Computed values

With GGA-PBEsol, we obtain for the (110) facet of Al1 Co1 Cu1 Mn1 [P4mm] (t_film = 8.3 Å) (remark: not the ground state; doubtful: it includes the strain energy of another functional's geometry) a surface energy σ of 1.88 J m-2.

With r²SCAN, we obtain for the (11-20) facet of Li2 N2 Sn1 [P-3m1] (t_film = 9.8 Å) a surface energy σ of 1.59 J m-2.

With PET-OMat-S (machine-learned potential), we obtain for the (010) facet of Fe3 Mn1 [C2/m] (t_film = 3.6 Å) a surface energy σ of 2.62 J m-2.

Calculations on the (100) surface of β-tin-type InSb [I-4m2] (5.8 Å film) with GGA-PBEsol yield a surface energy σ of 0.25 J m-2.

With r²SCAN, we obtain for the (010) facet of ordered CdS₀.₅Se₀.₂₅Te₀.₂₅ [Cm] (t_film = 4.3 Å) a surface energy σ of 0.28 J m-2.

With GGA-PBEsol, we obtain for the (010) facet of Os1 Sb1 Se1 [P2₁/c] (t_film = 12.6 Å) a surface energy σ of 1.31 J m-2.

With GGA-PBE, we obtain for the (110) facet of tetragonal MoB (t_film = 5.5 Å) a surface energy σ of 2.78 J m-2.

With GGA-PBEsol, we obtain for the (11-20) facet of C1 Ga2 S1 [R3m] (t_film = 8.8 Å) a surface energy σ of 1.13 J m-2.